Simulation summary

According to SevenNet-l3i5 (machine-learned potential), a 2D slab of ordered W0.5Mo0.5S2 (-1.5% in-plane biaxial strain) has an E_strained − E_unstrained of 7.215 meV per atom and a mean in-plane 2D stress (positive = tensile) of -2.708 N/m.
According to DFT (LDA), ZrMoS4 (space group P-6m2, hexagonal) (under uniaxial strain of +1.5% in the [11-20] direction) has an E_strained − E_unstrained of 1.695 meV per atom and a uniaxial stress (+ tensile, − compressive) of 1.986 GPa.